| compound | space group | case | functional | remark | surface formation energy [J m-2] |
|---|---|---|---|---|---|
| (001) ScFe<sub>4</sub>Si<sub>2</sub> surface | P4<sub>2</sub>/mnm | 5.6 Å thick | GGA-PBEsol | - | 2.8 |
| (111) YbPb<sub>3</sub> surface | Pm-3m | 11.1 Å thick | HSE | doubtful: it includes the strain energy of another functional's geometry | 0.4 |
| (100) YScSb surface | P4/nmm | 8.6 Å thick | GGA-PBEsol | - | 1.3 |
| (11-20) Mn<sub>2</sub>AuC surface | R-3m | 5.8 Å thick | r²SCAN | doubtful | 1.8 |
| (010) NaAuSe<sub>2</sub> surface | P2<sub>1</sub>/c | 16.7 Å thick | r²SCAN | - | 0.7 |
| (100) TiAl3-type VPt<sub>3</sub> surface | - | 5.8 Å thick | LDA | doubtful: it includes the strain energy of another functional's geometry | 2.9 |
| LaPtPdAl2 | P4/nmm | (100) surface, 6.5 Å film | HSE | doubtful: it includes the strain energy of another functional's geometry | 1.3 |
| (11-20) MgLaNi<sub>2</sub>Si<sub>2</sub> surface | P-3m1 | 6.1 Å thick | HSE | doubtful: it includes the strain energy of another functional's geometry | 1.4 |
| (100) RuAl<sub>2</sub> surface | Fddd | 5.9 Å thick | SevenNet-l3i5 (machine-learned potential) | - | 1.9 |
| GdPdSb2 | P4/nmm | (101) surface, 8.0 Å film | r²SCAN | doubtful: it includes the strain energy of another functional's geometry | 0.8 |
| Ti2VN3 | P21/m | (010) surface, 7.4 Å film | r²SCAN | doubtful: it includes the strain energy of another functional's geometry | 2.8 |
| (100) ScMnPt<sub>2</sub> surface | I4/mmm | 8.2 Å thick | vdW-DF | doubtful: it includes the strain energy of another functional's geometry | 1.5 |
| (100) Ni<sub>4</sub>Au<sub>3</sub> surface | I4/mmm | 4.1 Å thick | PBEsol+SOC | - | 1.8 |
| PbRu2O6 | P-31m | (11-20) surface, 10.5 Å film | HSE | doubtful: it includes the strain energy of another functional's geometry | 0.1 |
| MnAu2Ag6 | C2/m | (001) surface, 12.1 Å film | GGA-PBEsol | - | 1.1 |
| (100) CeOBiS<sub>2</sub> surface | P4/nmm | 8.0 Å thick | PET-OMat-S (machine-learned potential) | - | 0.4 |
| (100) HfNi<sub>2</sub>B<sub>2</sub> surface | I4/mmm | 10.2 Å thick | vdW-DF3-opt1 | doubtful: it includes the strain energy of another functional's geometry | 3.4 |
| (001) Sc<sub>2</sub>ZnN surface | Cmcm | 13.3 Å thick | HSE12s | doubtful: it includes the strain energy of another functional's geometry | 1.4 |
| (110) TiVMoCo surface | P4mm | 6.4 Å thick | LDA | doubtful: it includes the strain energy of another functional's geometry | 2.8 |
| (010) HgTl<sub>2</sub>SnI<sub>4</sub> surface | C2/m | 7.0 Å thick | MACE-MPA-0 (machine-learned potential) | - | 0.1 |
| (110) TaCuZn<sub>2</sub> surface | P4/mmm | 7.9 Å thick | MACE-MPA-0 (machine-learned potential) | - | 1.6 |
| (110) PdAl<sub>2</sub> surface | Fm-3m | 14.6 Å thick | GGA-PBEsol | - | 1.4 |
| (11-20) Li<sub>2</sub>Ba<sub>2</sub>SbBi surface | P-6m2 | 7.4 Å thick | r2SCAN+D4 | doubtful: it includes the strain energy of another functional's geometry | 0.8 |
| (11-20) ULa<sub>2</sub>O<sub>6</sub> surface | P-3m1 | 5.9 Å thick | r2SCAN+rVV10 | - | 1.0 |